Calculated properties

Task: estimate the DFT (r2SCAN) result for AsTe3 (space group P4/mmm).
Answer: density of states within about 0.2 eV of the Fermi level 0.516 states/eV per atom and mean Fermi velocity 12.88 10⁵ m/s

Task: estimate the DFT (PBEsol) result for Lu3HfPd4 (space group Cm) (+1.6% uniaxial strain along [001], other dimensions held).
Answer: density of states within about 0.2 eV of the Fermi level 0.584 states/eV per atom, energy relative to the unstrained cell 2.722 meV/atom and uniaxial stress, positive in tension 2.639 GPa

Task: estimate the AM05 result for Pd₂SrGe₂ (space group I4/mmm, #139).
Answer: density of states within about 0.2 eV of the Fermi level 0.548 states/eV per atom

Task: estimate the DFT (PBEsol) result for SnZn₄Te₅ (space group R3̄m, #166).
Answer: density of states within about 0.2 eV of the Fermi level 0.264 states/eV per atom

Task: estimate the HSE12s result for NbHf₂VC₄ (space group Pmmm, #47).
Answer: density of states within about 0.2 eV of the Fermi level 0.289 states/eV per atom

Task: estimate the DFT (r2SCAN) result for Al₃InN₂As₂ (space group Cm, #8) (on the lattice of GaAl3N2As2).
Answer: density of states within about 0.2 eV of the Fermi level 0.036 states/eV per atom

Q: What does DFT (r2SCAN) give for InTi₂ (space group Cmcm, #63) (-2.25% biaxial strain in the (001) plane, other dimensions held)?
A: The density of states within about 0.2 eV of the Fermi level is 0.797 states/eV per atom, the energy relative to the unstrained cell is 17.51 meV/atom and the mean in-plane stress, positive in tension is -7.229 GPa.

Q: What does DFT (r2SCAN) give for VMoC2 (space group R3m) (on the lattice of TiMoC2)?
A: The density of states within about 0.2 eV of the Fermi level is 0.531 states/eV per atom, the mean Fermi velocity is 3.484 10⁵ m/s, the Drude plasma energy (mean over directions) is 4.174 eV, the Drude plasma energy (in the basal plane) is 3.811 eV, the Drude plasma energy (along c) is 4.820 eV and the resistivity times mean free path, ρλ (mean over directions) is 10.61 10⁻¹⁶ Ω m².

Task: estimate the GAM result for IrHf₂ (space group I4/mcm, #140).
Answer: density of states within about 0.2 eV of the Fermi level 1.368 states/eV per atom

Task: estimate the DFT (LDA) result for RuNiMo (space group P6̄m2, #187).
Answer: density of states within about 0.2 eV of the Fermi level 1.441 states/eV per atom and mean Fermi velocity 2.921 10⁵ m/s

Q: What does LDA (VWN) give for Mo₂TaS₅Se (space group P3m1, #156)?
A: The density of states within about 0.2 eV of the Fermi level is 0.279 states/eV per atom.

Q: What does DFT (LDA) give for TiGeAs (space group P4/nmm, #129)?
A: The density of states within about 0.2 eV of the Fermi level is 0.399 states/eV per atom.

Task: estimate the DFT (r2SCAN) result for RuN₂ (ruthenium dinitride) (space group Pnnm, #58) (+4.5% uniaxial strain along [001]) (remark: doubtful: the average over energy may be far from the value at the Fermi level itself, and can even change the other way).
Answer: density of states within about 0.2 eV of the Fermi level 0.396 states/eV per atom

Q: What does DFT (r2SCAN) give for Cu₃Mg₅ (space group Cmmm, #65)?
A: The density of states within about 0.2 eV of the Fermi level is 0.280 states/eV per atom.

Q: What does hybrid DFT (HSE06) give for AgZnSr (space group P6̄m2, #187)?
A: The density of states within about 0.2 eV of the Fermi level is 0.482 states/eV per atom and the mean Fermi velocity is 7.250 10⁵ m/s.

Task: estimate the DFT (r2SCAN) result for Na2Ag2Al (space group Immm).
Answer: density of states within about 0.2 eV of the Fermi level 0.398 states/eV per atom

Task: estimate the rMS-RPBEl result for LaNiPdAs2 (space group I-4m2) (+1.5% biaxial strain in the (110) plane, other dimensions held).
Answer: density of states within about 0.2 eV of the Fermi level 0.428 states/eV per atom, energy relative to the unstrained cell 5.622 meV/atom and mean in-plane stress, positive in tension 3.209 GPa

Task: estimate the DFT (PBEsol) result for NbHf₃C₂Si₂ (space group P3m1, #156).
Answer: density of states within about 0.2 eV of the Fermi level 0.448 states/eV per atom

Q: What does BEEF-vdW give for In₄AgNi (space group P4/mmm, #123)?
A: The density of states within about 0.2 eV of the Fermi level is 0.446 states/eV per atom.

Q: What does DFT (PBEsol) give for Co₂MoTa (space group Cmmm, #65)?
A: The density of states within about 0.2 eV of the Fermi level is 0.941 states/eV per atom, the mean Fermi velocity is 4.015 10⁵ m/s, the shear modulus (Hill average) is 84.39 GPa, the Young's modulus (Hill average) is 228.5 GPa, the Drude plasma energy (mean over directions) is 6.351 eV and the resistivity times mean free path, ρλ (mean over directions) is 6.064 10⁻¹⁶ Ω m².

Experiment gives Fe0.60Ni0.40 (alloy, Fm-3m) a shear modulus of 72 GPa (paramagnetic-state modulus). Experiment gives Fe0.6Ni0.4 (alloy, Fm-3m) an ordered moment of 2.44 μB (polycrystal, for Fe, 298 K, disordered, neutron scattering).
Q: What does DFT (r2SCAN) give for Ni₂Fe₃ (space group C2/m, #12)?
A: The density of states within about 0.2 eV of the Fermi level is 0.821 states/eV per atom, the spin polarisation near the Fermi level is -66.78 %, the shear modulus (Hill average) is 59.00 GPa, the Young's modulus (Hill average) is 160.2 GPa, the largest spin moment on one atom is 2.900 μB and the Poisson's ratio (Hill average) is 0.358.

Q: What does hybrid DFT (HSE06) give for B2 AlMo?
A: The density of states within about 0.2 eV of the Fermi level is 1.082 states/eV per atom and the mean Fermi velocity is 5.419 10⁵ m/s.

Task: estimate the hybrid DFT (HSE06) result for CuHf₂ (space group P4/mmm, #123).
Answer: density of states within about 0.2 eV of the Fermi level 0.848 states/eV per atom

Q: What does DFT (LDA) give for GaInAgMg (space group Cm, #8)?
A: The density of states within about 0.2 eV of the Fermi level is 0.278 states/eV per atom and the mean Fermi velocity is 9.835 10⁵ m/s.

Task: estimate the hybrid DFT (HSE06) result for Ir₃La₂Ge (space group R3̄m, #166).
Answer: density of states within about 0.2 eV of the Fermi level 0.478 states/eV per atom

Q: What does hybrid DFT (HSE06) give for Mo₄W₃Nb₂ (space group P3̄m1, #164) (+0.5% biaxial strain in the (0001) plane)?
A: The density of states within about 0.2 eV of the Fermi level is 0.317 states/eV per atom, the energy relative to the unstrained cell is 1.015 meV/atom and the mean in-plane stress, positive in tension is 2.137 GPa.

Q: What does r²SCAN+rVV10+SOC give for 2H-vanadium(IV) telluride (space group P6₃/mmc, #194)?
A: The density of states within about 0.2 eV of the Fermi level is 0.162 states/eV per atom, the largest spin moment on one atom is 1.231 μB and the largest orbital moment on one atom, in size is 0.011 μB.

Q: What does DFT (LDA) give for CuInSe₂ (space group R3̄m, #166)?
A: The density of states within about 0.2 eV of the Fermi level is 0.112 states/eV per atom.

Task: estimate the DFT (LDA) result for VMoSe₂Te₂ (space group P3m1, #156).
Answer: density of states within about 0.2 eV of the Fermi level 0.318 states/eV per atom, spin polarisation near the Fermi level -27.12 % and largest spin moment on one atom 0.737 μB

Q: What does DFT (PBEsol) give for Bi₂ZnMg₂ (space group P3m1, #156)?
A: The density of states within about 0.2 eV of the Fermi level is 0.186 states/eV per atom, the shear modulus (Hill average) is 14.89 GPa, the Young's modulus (Hill average) is 39.99 GPa, the elastic constant C11 is 65.20 GPa, the elastic constant C12 is 38.30 GPa and the elastic constant C13 is 26.56 GPa.

Task: estimate the BLYP result for InTi₂Hf₃ (space group Cmmm, #65).
Answer: density of states within about 0.2 eV of the Fermi level 1.271 states/eV per atom

Q: What does rev-vdW-DF2 give for TiMo₂Si₃ (space group Amm2, #38) (-0.75% uniaxial strain along [010])?
A: The density of states within about 0.2 eV of the Fermi level is 0.162 states/eV per atom, the energy relative to the unstrained cell is 0.751 meV/atom and the uniaxial stress, positive in tension is -2.280 GPa.